DFT results

formula, space group, system, theory, remark, result
NbRuCu, I4mm, -, PBEsol+DMFT, -, maximum PM-phase persistent d-shell moment 0.132 μ_B; largest unscreened (instantaneous) d-shell local moment 1.708 μ_B; quasiparticle mass enhancement 1.158
Ni2AuAgSn4, C2/m, -, LDA, doubtful: it includes the strain energy of another functional's geometry, enthalpy of formation -0.1 eV per atom
Ti3B4, Immm, -, r2SCAN+rVV10, doubtful: it includes the strain energy of another functional's geometry, enthalpy of formation -1.0 eV per atom
ordered ZnS0.25Te0.25Se0.5, Pm, -, LC-ωPBE, -, optical transition energy (median) 11.32 eV
CeRh2B2C, I4/mmm, -, BEEF-vdW, "doubtful: the average over energy may be far from the value at the Fermi level itself, and can even change the other way", average DOS within approximately ±0.2 eV of the Fermi level 1.176 states/eV per atom
V4WRu, Cmmm, "(100) surface, 8.4 Å film", r2SCAN+SOC, -, average DOS within approximately ±0.2 eV of the Fermi level 0.863 states/eV per atom
α-Sr2CuB2O6, -, -, r2SCAN, -, highest spin moment of any atom 0.663 μ_B
HfZrO4, I41/a, -, r2SCAN, -, GH 68.25 GPa; VRH Young's modulus 183.6 GPa; mixing energy relative to HfO2 and ZrO2 in the P42/nmc structure 0.847 meV per atom; Poisson's ratio (Voigt–Reuss–Hill average) 0.345